First-principles data

| crystal | symmetry | system | theory | remark | result |
|---|---|---|---|---|---|
| tetragonal Ti5MoCu4 | P4/mmm, tetragonal | lattice parameters set to Ti5MoRu4 values | PBEsol | - | average DOS within approximately ±0.2 eV of the Fermi level 1.037 states/eV per atom; spin polarisation in the vicinity of the Fermi level 4.13 %; largest on-site spin moment 0.580 Bohr magnetons |
| tetragonal americium dioxide (AmO2) | P4_2/mnm, tetragonal | - | PBEsol | doubtful | average DOS within approximately ±0.2 eV of the Fermi level 0.759 states/eV per atom; spin polarisation in the vicinity of the Fermi level 100 % |
| tetragonal HfZrCN | P4mm, tetragonal | - | SCAN | - | average DOS within approximately ±0.2 eV of the Fermi level 0.194 states/eV per atom |
| Ti2MnRh2CoAl2 | P-4m2 | - | LDA | - | average DOS within approximately ±0.2 eV of the Fermi level 0.347 states/eV per atom |
| tetragonal ScTaMn4 | P4/mmm, tetragonal | - | PBEsol | - | average DOS within approximately ±0.2 eV of the Fermi level 1.178 states/eV per atom; spin polarisation in the vicinity of the Fermi level 11.55 %; largest on-site spin moment 1.271 Bohr magnetons |
| tetragonal NiPt6In | P4/mmm, tetragonal | ε_biax = +1% in the (100) plane | r²SCAN | - | average DOS within approximately ±0.2 eV of the Fermi level 1.225 states/eV per atom; elastic strain energy 2.069 meV per atom; mean in-plane stress (negative in compression) 2.059 GPa |
| Sn2PSe2 | R-3m | - | LDA | - | average DOS within approximately ±0.2 eV of the Fermi level 0.258 states/eV per atom |
| tetragonal RuNi4Al5 | P4/mmm, tetragonal | [001] axis strained uniaxially by +0.75% | PBEsol | - | average DOS within approximately ±0.2 eV of the Fermi level 0.439 states/eV per atom; elastic strain energy 0.329 meV per atom; uniaxial tensile stress (negative in compression) 1.130 GPa |
| cubic SrIn | Pm-3m, cubic | - | MS1 | - | average DOS within approximately ±0.2 eV of the Fermi level 0.564 states/eV per atom; mean Fermi velocity ⟨v_F⟩ 7.949 10⁵ m/s; energy per atom referenced to the R-3m structure -93.46 meV per atom |
| cubic Cd6SnSiNF | F-43m, cubic | lattice parameters set to Ca6SnSiNF values | LDA | doubtful | average DOS within approximately ±0.2 eV of the Fermi level 0.412 states/eV per atom |
| tetragonal Co4Rh5Zn | P4/mmm, tetragonal | uniaxial strain ∥ [100]: +2%, transverse dimensions constant | PBEsol | - | average DOS within approximately ±0.2 eV of the Fermi level 1.521 states/eV per atom; spin polarisation in the vicinity of the Fermi level -2.18 %; largest on-site spin moment 1.652 Bohr magnetons; uniaxial tensile stress (negative in compression) 6.587 GPa |
| orthorhombic CaYCo2Ga | Imm2, orthorhombic | - | LDA | - | average DOS within approximately ±0.2 eV of the Fermi level 0.859 states/eV per atom |
| monoclinic ZrTi3Si3Ge | Pm, monoclinic | - | HSEsol | - | average DOS within approximately ±0.2 eV of the Fermi level 0.249 states/eV per atom |
| tetragonal CoAg2Cu2 | I4/mmm, tetragonal | +2% equibiaxial strain in (001), other strain components zero | mTASK | - | average DOS within approximately ±0.2 eV of the Fermi level 0.370 states/eV per atom; spin polarisation in the vicinity of the Fermi level -32.27 %; largest on-site spin moment 2.038 Bohr magnetons |
| orthorhombic CaLaIrZn | Amm2, orthorhombic | [001] axis strained uniaxially by -2.25% | LDA | - | average DOS within approximately ±0.2 eV of the Fermi level 0.677 states/eV per atom; mean Fermi velocity ⟨v_F⟩ 3.540 10⁵ m/s |
| tetragonal MgPtPd2 | P4/mmm, tetragonal | - | LDA+SOC | - | average DOS within approximately ±0.2 eV of the Fermi level 0.998 states/eV per atom; mean Fermi velocity ⟨v_F⟩ 3.439 10⁵ m/s |
| cubic CoAg7 | Fm-3m, cubic | - | r²SCAN | not the ground state | average DOS within approximately ±0.2 eV of the Fermi level 0.286 states/eV per atom; spin polarisation in the vicinity of the Fermi level -6.53 %; Hill-averaged shear modulus G_H 36.93 GPa; modulus of elasticity (Hill average) 99.42 GPa; stiffness matrix element C11 135.1 GPa; stiffness matrix element C12 93.75 GPa |
| tetragonal Sc3Ru2Ga | P4/mmm, tetragonal | ε_biax = -1% in the (001) plane | r²SCAN+D3(BJ)-ATM | - | average DOS within approximately ±0.2 eV of the Fermi level 0.458 states/eV per atom; elastic strain energy 2.180 meV per atom; mean in-plane stress (negative in compression) -2.230 GPa |
| tetragonal Cu7Pb | I4/mmm, tetragonal | - | LDA | - | average DOS within approximately ±0.2 eV of the Fermi level 0.301 states/eV per atom |
| tetragonal RuPt | P4/mmm, tetragonal | [001]–[100] shear strain: +3.38% | GW (G0W0 from PBE) | - | average DOS within approximately ±0.2 eV of the Fermi level 1.376 states/eV per atom; mean Fermi velocity ⟨v_F⟩ 4.633 10⁵ m/s |
| tetragonal InPbTe2 | P4/mmm, tetragonal | lattice parameters set to InGeTe2 values | LDA | - | average DOS within approximately ±0.2 eV of the Fermi level 0.387 states/eV per atom; mean Fermi velocity ⟨v_F⟩ 6.265 10⁵ m/s |
| tetragonal ZrTiFe2Ir2In2 | P-4m2, tetragonal | lattice parameters set to ZrTiFe2Ir2Al2 values | HLE17 | - | average DOS within approximately ±0.2 eV of the Fermi level 0.177 states/eV per atom |
| 1T-tantalum disulfide | - | [11-20] axis strained uniaxially by +2% | rev-vdW-DF2 | - | average DOS within approximately ±0.2 eV of the Fermi level 0.525 states/eV per atom; mean Fermi velocity ⟨v_F⟩ 5.106 10⁵ m/s; elastic strain energy 3.569 meV per atom; uniaxial tensile stress (negative in compression) 2.953 GPa |
| orthorhombic LuRu2GeC | Cmcm, orthorhombic | - | r²SCAN | - | average DOS within approximately ±0.2 eV of the Fermi level 0.463 states/eV per atom |